Computed values

PBEsol predicts that the band of the O-H stretch of OH bonded to Hf (the higher in wavenumber of 2 such; one mode per cell) at the reacting site before the step O-H* + O-Hf(OH)3* → (O)2Hf(OH)2* + H2O (earlier: HfCl4 binds at O-H and loses Cl as HCl, then H2O replaces the grafted group's Cl with OH, releasing HCl (three times)) on amorphous SiO2 surface model (OH coverage = 4.1 nm⁻²) (lateral cell size 1.5 nm²) (remark: not checked against measurements; one small patch, and a learned potential made the glass) has an infrared intensity I⊥ (per cell, field perpendicular to the surface plane) of 150 km/mol.